Computed values

formula	space group	theory	remark	formation energy [eV atom⁻¹]
Hf4Ni7Ge6	Im-3m	GGA-PBE	-	-0.58
Ti2HfCN2	P3m1	AM05	doubtful: it includes the strain energy of another functional's geometry	-1.52